Calculated properties

RhPdZnAl (P4mm)
functional: BEEF-vdW
remark: doubtful
ħω_p,c: 4.811 eV

SrAu$_2$Al (R$\bar{3}$m), at the lattice parameters of SrPt$_2$Al
functional: PBEsol
remark: doubtful
ħω_p,c: 3.269 eV
out-of-plane (c-axis) ρλ product: 30.71 10⁻¹⁶ Ω m²

Si$_3$C (P$\bar{4}$m2), (001) plane strained biaxially by +1.6%, remaining dimensions unchanged
functional: PBEsol
remark: doubtful
ħω_p,c: 1.335 eV

Ti$_2$Pd (P4/nmm)
functional: r2SCAN
remark: doubtful
ħω_p,c: 2.173 eV

YNb$_2$Ge$_2$ (I4/mmm)
functional: r2SCAN
remark: doubtful
ħω_p,c: 2.364 eV

Au$_3$AgCu$_2$ (P4/mmm), at the lattice parameters of Pd$_3$AgCu$_2$
functional: r2SCAN
remark: doubtful
ħω_p,c: 8.113 eV

Hf2PdSb3 (P-4m2)
functional: PBEsol
remark: doubtful
ħω_p,c: 1.720 eV
out-of-plane (c-axis) ρλ product: 58.20 10⁻¹⁶ Ω m²

CaLaIr (I4mm), at the lattice parameters of CaLaNi
functional: r2SCAN
remark: doubtful: two programs disagree under PBEsol
ħω_p,c: 1.679 eV
out-of-plane (c-axis) ρλ product: 69.75 10⁻¹⁶ Ω m²

NbAg2Cu (P4/mmm)
functional: PBEsol
ħω_p,c: 2.128 eV
product of resistivity and electron mean free path, averaged over directions: 11.32 10⁻¹⁶ Ω m²
(ρλ)_ab: 8.680 10⁻¹⁶ Ω m²
out-of-plane (c-axis) ρλ product: 28.82 10⁻¹⁶ Ω m²

Sr$_2$NiCuP$_2$ (P$\bar{6}$m2)
functional: r2SCAN
remark: doubtful
ħω_p,c: 0.143 eV
out-of-plane (c-axis) ρλ product: 3284 10⁻¹⁶ Ω m²

Ca$_2$La$_2$Ru (P4/mmm)
functional: PBEsol
remark: doubtful
ħω_p,c: 2.535 eV
out-of-plane (c-axis) ρλ product: 29.79 10⁻¹⁶ Ω m²

Sc$_2$NiGa (P4/mmm)
functional: PBEsol
remark: doubtful: two programs disagree under PBEsol
ħω_p,c: 2.888 eV
out-of-plane (c-axis) ρλ product: 19.94 10⁻¹⁶ Ω m²

BaZnIn3 (I4mm)
functional: r2SCAN
remark: doubtful
ħω_p,c: 3.917 eV
out-of-plane (c-axis) ρλ product: 24.73 10⁻¹⁶ Ω m²

Hf$_2$GeSb$_3$ (P$\bar{4}$m2)
functional: r2SCAN
remark: doubtful
ħω_p,c: 2.010 eV
out-of-plane (c-axis) ρλ product: 56.95 10⁻¹⁶ Ω m²

W4Pt (R-3m), on the lattice of V4Pt
functional: PBEsol
remark: doubtful
ħω_p,c: 7.033 eV

La$_2$CuZnSi$_2$ (P$\bar{6}$m2)
functional: r2SCAN
remark: doubtful: two programs disagree under PBEsol
ħω_p,c: 0.862 eV
out-of-plane (c-axis) ρλ product: 120.2 10⁻¹⁶ Ω m²

Hf$_2$GaSb$_3$ (P$\bar{4}$m2)
functional: PBEsol
remark: doubtful
ħω_p,c: 2.188 eV
out-of-plane (c-axis) ρλ product: 68.32 10⁻¹⁶ Ω m²

Sr2MgLi (P4mm)
functional: r2SCAN
remark: doubtful
ħω_p,c: 3.096 eV

La$_3$Ga (I4/mmm)
functional: PBEsol
remark: doubtful
ħω_p,c: 4.366 eV

Ba2SrCa (P4mm)
functional: PBEsol
remark: doubtful
ħω_p,c: 1.875 eV

BaSrPdGa (R3m)
functional: PBEsol
remark: doubtful
ħω_p,c: 2.758 eV
out-of-plane (c-axis) ρλ product: 27.38 10⁻¹⁶ Ω m²

BaMgAu$_2$Zn$_2$ (P$\bar{3}$m1), at the lattice parameters of BaMgAu$_2$Al$_2$
functional: PBEsol
remark: doubtful
ħω_p,c: 2.205 eV
out-of-plane (c-axis) ρλ product: 48.19 10⁻¹⁶ Ω m²

Ba$_2$CuZnSn$_2$ (P$\bar{6}$m2)
functional: PBEsol
remark: doubtful
ħω_p,c: 0.439 eV
out-of-plane (c-axis) ρλ product: 1078 10⁻¹⁶ Ω m²

BaPdNiAl (R3m)
functional: r2SCAN
remark: doubtful
ħω_p,c: 2.142 eV